Computed values

r2SCAN+D3(BJ) run on monoclinic C₂H₆Cd in P2₁/c, under +2.25% shear between [010] and [100] finished: electron effective mass m* = 0.95 m₀
BEEF-vdW run on Ti₂AlN MAX phase, -0.8% uniaxial strain parallel to [0001] finished: density of electronic states g(E) within roughly 0.2 eV on either side of the Fermi level = 0.477 states/eV per atom
r²SCAN run on orthorhombic Tl₂PdF₃Cl in Amm2 finished: min. optical phonon freq. at Γ (imag. as negative) = 25.33 1/cm
r²SCAN run on tetragonal La₂Sc₃Ga₂N₇ in I4mm finished: formation energy from the elements = -1.27 eV/atom
PET-OMat-S (machine-learned potential) run on tetragonal In₂GeS₄ in I4̄m2 finished: volume per atom = 22.3 Å3/atom
GGA-PBEsol run on hexagonal Sc₂V₃Fe in P6₃/mmc (remark: doubtful: the cell is unstable against strain in DFT) finished: C11 = 172.3 GPa, C12 = 117.5 GPa, C13 = 119.0 GPa, C33 = 167.8 GPa, C44 = -114.4 GPa
HISS run on HfFe4Al8 in I4/mmm, at 5 GPa finished: density of electronic states g(E) within roughly 0.4 eV on either side of the Fermi level = 0.283 states/eV per atom, electron spin polarization in an energy window around E_F = -23.30 %, highest spin moment of any atom = 2.591 μ_B
LDA run on CoPS in Pca21 (remark: doubtful) finished: electron effective mass m* = 2.91 m₀
DSH run on triclinic C₆H₅BrN₂ in P1̄, pressurized to 4 GPa finished: calculated VBM–CBM gap = 3.92 eV
optB88-vdW run on cubic Na₃P (trisodium phosphide) in Pm3̄m finished: electron effective mass m* = 0.18 m₀
GGA-PBEsol run on tetragonal Ti₂CrIr₂NiAl₂ in P4̄m2 finished: isotropic shear modulus μ (Hill approximation) = 90.07 GPa, Young's modulus E in the Hill approximation = 236.3 GPa, C11 = 355.8 GPa, C12 = 96.39 GPa, C13 = 175.4 GPa, C33 = 279.0 GPa
PET-OMat-S (machine-learned potential) run on rhombohedral FeCo₅Pd in R3m finished: isotropic shear modulus μ (Hill approximation) = 61.60 GPa, Young's modulus E in the Hill approximation = 164.8 GPa, C11 = 295.0 GPa, C12 = 118.9 GPa, C13 = 96.31 GPa, C33 = 309.1 GPa
LDA run on monoclinic Bi₂YS₄Cl in C2/m, pressurized to 0.5 GPa finished: calculated VBM–CBM gap = 1.50 eV
GGA-PBEsol run on rhombohedral Co₃C (tricobalt carbide) in R3̄c finished: density of electronic states g(E) within roughly 0.2 eV on either side of the Fermi level = 1.151 states/eV per atom, electron spin polarization in an energy window around E_F = -58.26 %, highest spin moment of any atom = 0.754 μ_B
GGA-PBEsol run on orthorhombic Ir₂Rh₄Al₃Cd₃ in Pmmm, same cell size and shape as Ir₂Rh₄Al₃Ga₃ finished: density of electronic states g(E) within roughly 0.4 eV on either side of the Fermi level = 0.336 states/eV per atom
mBEEF run on hexagonal FeCoPt in P6₃/mmc, pressurized to 3 GPa finished: density of electronic states g(E) within roughly 0.2 eV on either side of the Fermi level = 0.286 states/eV per atom, electron spin polarization in an energy window around E_F = -3.18 %, highest spin moment of any atom = 3.044 μ_B
mTASK run on LaAlP2O6 in R-3m, at 5 GPa (remark: doubtful) finished: hole eff. mass (directional harmonic avg.) = 2.716 m₀
GGA-PBEsol run on orthorhombic TiNbW₂Al₁₂ in Pmmm, +1.5% uniaxial strain parallel to [100] finished: volume per atom = 15.2 Å3/atom
GGA-PBEsol run on Ca2MgMoO6 in C2/m finished: mean distance between the calcium site and the 12 closest atoms = 2.749 Å
r²SCAN run on hexagonal Hf₂RuAl₃ in P6₃/mmc, +3.6% uniaxial strain parallel to [112̄0] finished: density of electronic states g(E) within roughly 0.4 eV on either side of the Fermi level = 0.687 states/eV per atom, elastic strain energy = 13.21 meV/atom, σ_uniaxial (tensile > 0) = 7.028 GPa
PET-MAD-S 1.6 (machine-learned potential) run on BaCaBiF in P4/nmm finished: C44 = 19.59 GPa, Hill-averaged Poisson ratio = 0.262, longitudinal acoustic velocity (polycrystalline average) = 3.228 km/s, transverse acoustic velocity v_T in polycrystalline form = 1.833 km/s, Θ_D (elastic) = 194.3 K
r²SCAN run on orthorhombic Ti₅Co₆Ni in Immm finished: a-axis length = 3.992 Å, cell parameter along the b axis = 6.217 Å, length of lattice vector c = 11.90 Å, ρ_calc = 7.329 g/cm³, mean NN distance = 2.453 Å, min. Co–1NN distance = 2.415 Å
LDA (VWN) run on orthorhombic MgCdPt₄Ga₂ in Cmmm finished: density of electronic states g(E) within roughly 0.2 eV on either side of the Fermi level = 0.261 states/eV per atom
GGA-PBEsol run on trigonal TlCuBrI in P3m1 (remark: without LO-TO splitting) finished: highest Γ-point phonon frequency = 152 1/cm
HSE06 run on Pd7Ag in Fm-3m finished: formation energy from the elements = -0.02 eV/atom
GGA-PBEsol run on orthorhombic VCu₂ in Immm finished: density of electronic states g(E) within roughly 0.2 eV on either side of the Fermi level = 0.751 states/eV per atom, mean Fermi speed = 2.573 10⁵ m/s
HISS run on EuNi2Ga in P63/mmc finished: calculated VBM–CBM gap = 0.00 eV
r2SCAN+rVV10 run on orthorhombic TiAg₅ in Cmmm finished: magnetic moment = 0.27 μ_B/atom
GGA-PBEsol run on orthorhombic MnFePt₂Ni₄ in Pmm2, under biaxial strain of -0.8% in the (001) plane finished: magnetic moment = 1.20 μ_B/atom
GGA-PBEsol run on CaIrIn in Pnma finished: volume per atom = 21.3 Å3/atom
MACE-MPA-0+D3(BJ) (machine-learned potential) run on GeH3Br in Cmc21 (remark: doubtful: it relaxed to a cell whose proportions differ from the given one's by over 8%; without LO-TO splitting) finished: highest Γ-point phonon frequency = 2070 1/cm
r2SCAN+SOC run on tetragonal PdCuSn₄ in P4/mmm, +1.5% uniaxial strain parallel to [001] finished: density of electronic states g(E) within roughly 0.2 eV on either side of the Fermi level = 0.321 states/eV per atom, elastic strain energy = 0.782 meV/atom, σ_uniaxial (tensile > 0) = 0.997 GPa